Computed values

When Zn2Hg3S5 (space group R3m) is calculated with Stillinger-Weber (force field) (remark: without LO-TO splitting), the highest zone-center phonon is 447 cm⁻¹.

We ran DFT-HSE06 on Ag10PtPd (space group C2/m) and found that its theoretical band gap is 0.00 eV.

We ran AM05 on NiZrAs (space group P6_3/mmc) and found that its formation energy is -0.95 eV per atom.

When Zn2PBr (space group I-42d) is calculated with r2SCAN+rVV10, the volume is 23.0 Å³ per atom.

We ran DFT-r2SCAN on Ga4Pb3MgO10 (space group P1) and found that its volume is 14.7 Å³ per atom.

When stannite Cu2HgGeS4 (space group I-42m) (-1.5% uniaxial strain along [110]) is calculated with DFT-r2SCAN, the lowest optical phonon at the zone centre (negative if imaginary) is 43.38 cm⁻¹.

We ran DFT-PBEsol on Sn2GeSi (space group Pmm2) (biaxially strained by +1.5% in the (001) plane) and found that its density of states within about 0.2 eV of the Fermi level is 0.074 states/eV per atom, its energy relative to the unstrained cell is 3.412 meV/atom and its mean in-plane stress, positive in tension is 1.282 GPa.

When AlInSe3 (space group Cc) is calculated with DFT-r2SCAN, the highest zone-centre vibration of the computed cell is 398.2 cm⁻¹.

When CuW (space group P6_3/mmc) is calculated with DFT-HSE06, the volume is 15.0 Å³ per atom.

When Ca6Se3TeS2 (space group C2/m) is calculated with DFT-r2SCAN, the lowest optical phonon at the zone centre (negative if imaginary) is 74.13 cm⁻¹.

We ran PET-OMAD-S+D3(BJ) (machine-learned potential) on NaK2SbS2Se2 (space group Fmm2) and found that its shear modulus (Hill average) is 12.26 GPa, its Young's modulus (Hill average) is 31.41 GPa, its highest zone-centre vibration of the computed cell is 352.6 cm⁻¹, its Poisson's ratio (Hill average) is 0.281, its longitudinal speed of sound in a polycrystal is 3.325 km/s and its transverse speed of sound in a polycrystal is 1.835 km/s.

We ran r2SCAN+D3(BJ)-ATM on Ac4AsPH4Br2 (space group C2/m) (remark: doubtful: it includes the strain energy of another functional's geometry) and found that its formation energy is -1.50 eV per atom.

When PtSnTiSe6 (space group P3m1) is calculated with r2SCAN+rVV10, the formation energy is -0.71 eV per atom.

When Al2KF7 (space group Cmmm) is calculated with DFT-PBEsol (remark: without LO-TO splitting), the highest zone-center phonon is 611 cm⁻¹.

When Zn3HgS2Se2 (space group Pm) is calculated with DFT-r2SCAN, the volume is 22.6 Å³ per atom.

We ran PET-OMat-S (machine-learned potential) on InAuCu (space group Imma) and found that its formation energy is -0.07 eV per atom.

When Ga2BP3 (space group I-4m2) is calculated with DFT (LDA), the electron effective mass is 0.32 electron masses.

When InCuSc2 (space group P4/mmm) (1 GPa) is calculated with DFT-HSE06 (remark: doubtful; without LO-TO splitting), the highest zone-center phonon is 228 cm⁻¹.

When LaCaNaF6 (space group P3) is calculated with vdW-DF3-opt1, the volume is 13.1 Å³ per atom.

When YNi4Ga (space group Cmmm) is calculated with r2SCAN+rVV10, the theoretical band gap is 0.00 eV.

We ran DFT (LDA) on TaSe2 (space group R-3m) (-2.25% uniaxial strain along [11-20]) (remark: without LO-TO splitting) and found that its highest zone-center phonon is 275 cm⁻¹.

We ran PET-OMat-S (machine-learned potential) on ZrSc3 (space group P4/mmm) (remark: without LO-TO splitting) and found that its highest zone-center phonon is 179 cm⁻¹.

We ran DFT (LDA) on NaGeP (space group R3m) and found that its bulk modulus is 44 GPa.

When ZrKCsF6 (space group P312) (biaxially strained by -1.5% in the (10-10) plane) is calculated with DFT-HSE06, the theoretical smallest direct gap is 8.897 eV.

We ran DFT-PBEsol on PdPt2Cr (space group P4/mmm) and found that its lowest optical phonon at the zone centre (negative if imaginary) is 117.1 cm⁻¹.

When BiNbO4 (space group C2/c) (-1% biaxial strain in the (001) plane) is calculated with DFT-r2SCAN, the lowest optical phonon at the zone centre (negative if imaginary) is 74.11 cm⁻¹.

When Cu3VS3Se (space group R3m) is calculated with DFT-r2SCAN, the lowest optical phonon at the zone centre (negative if imaginary) is 87.43 cm⁻¹, the mean electronic relative permittivity is 7.072 and the long-wavelength refractive index (mean over directions) is 2.659.

When Ca3MgPBiI2 (space group Pm) is calculated with PET-MAD-S 1.6+D3(BJ) (machine-learned potential), the bulk modulus is 31 GPa.

When Al4GaN5 (space group I4/m) (4 GPa) is calculated with r2SCAN+D4, the theoretical smallest direct gap is 4.748 eV.

We ran BEEF-vdW on SeS2 (space group C2) (remark: doubtful: it relaxed to a cell whose proportions differ from the given one's by over 8%) and found that its volume is 32.1 Å³ per atom.

When In3CuN2S2 (space group P-4m2) is calculated with SevenNet-l3i5 (machine-learned potential), the shear modulus (Hill average) is 32.77 GPa, the Young's modulus (Hill average) is 88.07 GPa, the elastic constant C11 is 148.2 GPa, the elastic constant C12 is 54.12 GPa, the elastic constant C13 is 80.49 GPa and the elastic constant C33 is 118.3 GPa.

We ran LDA (VWN) on Ti3S2Se4 (space group P3m1) (biaxially strained by +1% in the (0001) plane) and found that its density of states within about 0.2 eV of the Fermi level is 0.296 states/eV per atom.